the study of doping limits (r2SCAN+rVV10, against HSE06's band edges) gives tetragonal Cd3ZnSe4 (I-42m, tetragonal) an n-type dopability limit below the conduction-band minimum (CBM) of -0.70 eV and a p-type doping limit relative to the valence band maximum of -0.22 eV.
the study of doping limits (r2SCAN, against HSE06's band edges) gives orthorhombic Tl2SnO3 (Pnma, orthorhombic) an n-type dopability limit below the conduction-band minimum (CBM) of 0.06 eV and a p-type doping limit relative to the valence band maximum of 0.33 eV.
the study of doping limits (r2SCAN, against HSE06's band edges) predicts that sulvanite Cu3NbTe4 has an n-type dopability limit below the conduction-band minimum (CBM) of 0.03 eV and a p-type doping limit relative to the valence band maximum of -0.31 eV.
the study of doping limits (r2SCAN+rVV10, against HSE06's band edges) gives rhombohedral RbSbTe2 (R-3m, rhombohedral) an n-type dopability limit below the conduction-band minimum (CBM) of 0.36 eV and a p-type doping limit relative to the valence band maximum of 0.28 eV.
the study of doping limits (r2SCAN, against HSE06's band edges) gives tetragonal CuIn3Sb2Te2 (P-4m2, tetragonal) an n-type dopability limit below the conduction-band minimum (CBM) of -0.29 eV.
the study of doping limits (r2SCAN, against HSE06's band edges) predicts that monoclinic Na5AgGe2S7 (C2/c, monoclinic) has an n-type dopability limit below the conduction-band minimum (CBM) of 1.08 eV, a p-type doping limit relative to the valence band maximum of 0.26 eV and a larger of the doping-limit offsets EC − E_lim(n) and E_lim(p) − EV of 1.08 eV.
the study of doping limits (r2SCAN+rVV10, against HSE06's band edges) gives spinel Y2CdSe4 (Fd-3m, cubic) an n-type dopability limit below the conduction-band minimum (CBM) of -0.81 eV and a p-type doping limit relative to the valence band maximum of 0.37 eV.
the study of doping limits (r2SCAN+rVV10, against HSE06's band edges) predicts that monoclinic Zn3TeS2 (Cc, monoclinic) has an n-type dopability limit below the conduction-band minimum (CBM) of 0.259 eV and a p-type doping limit relative to the valence band maximum of -0.34 eV.
the study of doping limits (r2SCAN, against HSE06's band edges) gives KSCN (Pbcm) an n-type dopability limit below the conduction-band minimum (CBM) of 1.80 eV and a p-type doping limit relative to the valence band maximum of 1.54 eV.
the study of doping limits (r2SCAN, against HSE06's band edges) gives orthorhombic Zn2PtO4 (Imma, orthorhombic) an n-type dopability limit below the conduction-band minimum (CBM) of 0.772 eV and a p-type doping limit relative to the valence band maximum of 0.36 eV.
the study of doping limits (r2SCAN+rVV10, against HSE06's band edges) predicts that trigonal Bi4Sb2Se3 (P-3m1, trigonal) has an n-type dopability limit below the conduction-band minimum (CBM) of 0.32 eV and a p-type doping limit relative to the valence band maximum of 0.64 eV.
the study of doping limits (r2SCAN+rVV10, against HSE06's band edges) gives monoclinic Tl3AgTe2 (P21/c, monoclinic) an n-type dopability limit below the conduction-band minimum (CBM) of 0.18 eV and a p-type doping limit relative to the valence band maximum of 0.07 eV.
the study of doping limits (r2SCAN, against HSE06's band edges) predicts that monoclinic Cu2Ga2TeSe3 (C2, monoclinic) has an n-type dopability limit below the conduction-band minimum (CBM) of 0.45 eV, a p-type doping limit relative to the valence band maximum of -0.19 eV and a lesser of the p-type doping limit above EV and the n-type doping limit below EC of -0.19 eV.
the study of doping limits (r2SCAN+rVV10, against HSE06's band edges) predicts that Ga8Te12Se3 (C2/c) has an n-type dopability limit below the conduction-band minimum (CBM) of 0.49 eV.
the study of doping limits (r2SCAN+rVV10, against HSE06's band edges) predicts that Sr3PtSb2 (Pnma) has an n-type dopability limit below the conduction-band minimum (CBM) of -0.70 eV, a p-type doping limit relative to the valence band maximum of -0.82 eV and a lesser of the p-type doping limit above EV and the n-type doping limit below EC of -0.82 eV.
the study of doping limits (r2SCAN+rVV10, against HSE06's band edges) predicts that cubic Mg3HgS4 (P-43m, cubic) has an n-type dopability limit below the conduction-band minimum (CBM) of 0.05 eV and a p-type doping limit relative to the valence band maximum of 0.49 eV.
the study of doping limits (r2SCAN, against HSE06's band edges) predicts that Ag2ZnSnTe4 (I-4) has an n-type dopability limit below the conduction-band minimum (CBM) of 0.15 eV and a p-type doping limit relative to the valence band maximum of -0.10 eV.
the study of doping limits (r2SCAN+rVV10, against HSE06's band edges) predicts that rhombohedral InSbTe3 (R3m, rhombohedral) has an n-type dopability limit below the conduction-band minimum (CBM) of -0.14 eV and a p-type doping limit relative to the valence band maximum of -0.28 eV.
the study of doping limits (r2SCAN+rVV10, against HSE06's band edges) predicts that MgIn2Te4 (I-4) has an n-type dopability limit below the conduction-band minimum (CBM) of 0.436 eV and a p-type doping limit relative to the valence band maximum of 0.81 eV.
the study of doping limits (r2SCAN, against HSE06's band edges) predicts that orthorhombic LaBO3 (Pnma, orthorhombic) has an n-type dopability limit below the conduction-band minimum (CBM) of 1.24 eV and a p-type doping limit relative to the valence band maximum of 0.99 eV.
the study of doping limits (r2SCAN+rVV10, against HSE06's band edges) predicts that monoclinic CdTeI (C2/m, monoclinic) has an n-type dopability limit below the conduction-band minimum (CBM) of 0.36 eV and a p-type doping limit relative to the valence band maximum of -0.14 eV.
the study of doping limits (r2SCAN, against HSE06's band edges) gives triclinic Ba4VN4 (P-1, triclinic) an n-type dopability limit below the conduction-band minimum (CBM) of -0.049 eV and a p-type doping limit relative to the valence band maximum of -0.57 eV.
the study of doping limits (r2SCAN+rVV10, against HSE06's band edges) gives BaCa2(CO3)2F2 (Cmcm) an n-type dopability limit below the conduction-band minimum (CBM) of 1.76 eV.
the study of doping limits (r2SCAN, against HSE06's band edges) gives trigonal Hf2(CN2)N2 (P-3m1, trigonal) an n-type dopability limit below the conduction-band minimum (CBM) of 0.56 eV and a p-type doping limit relative to the valence band maximum of 0.70 eV.
the study of doping limits (r2SCAN+rVV10, against HSE06's band edges) predicts that orthorhombic KGaSb4 (Pnma, orthorhombic) has an n-type dopability limit below the conduction-band minimum (CBM) of -0.50 eV and a p-type doping limit relative to the valence band maximum of -0.32 eV.
the study of doping limits (r2SCAN+rVV10, against HSE06's band edges) predicts that tetragonal MgIn2SnAs4 (I-42m, tetragonal) has an n-type dopability limit below the conduction-band minimum (CBM) of -0.186 eV and a p-type doping limit relative to the valence band maximum of 0.55 eV.
the study of doping limits (r2SCAN+rVV10, against HSE06's band edges) gives orthorhombic Na5PS4F2 (Amm2, orthorhombic) an n-type dopability limit below the conduction-band minimum (CBM) of 1.42 eV.
the study of doping limits (r2SCAN, against HSE06's band edges) gives monoclinic La2Ti3O9 (C2/m, monoclinic) an n-type dopability limit below the conduction-band minimum (CBM) of -0.03 eV.
the study of doping limits (r2SCAN, against HSE06's band edges) gives cubic Cd3ZnS4 (P-43m, cubic) an n-type dopability limit below the conduction-band minimum (CBM) of -0.714 eV and a p-type doping limit relative to the valence band maximum of 0.04 eV.
the study of doping limits (r2SCAN+rVV10, against HSE06's band edges) gives monoclinic KNa3Ga4Te6 (C2/m, monoclinic) an n-type dopability limit below the conduction-band minimum (CBM) of 0.42 eV and a p-type doping limit relative to the valence band maximum of -0.44 eV.
the study of doping limits (r2SCAN, against HSE06's band edges) gives Bi4B6O15 (C2/c) an n-type dopability limit below the conduction-band minimum (CBM) of 1.48 eV.
the study of doping limits (r2SCAN, against HSE06's band edges) predicts that BeSiP2 (I-42d) has an n-type dopability limit below the conduction-band minimum (CBM) of -0.36 eV and a p-type doping limit relative to the valence band maximum of 0.00 eV.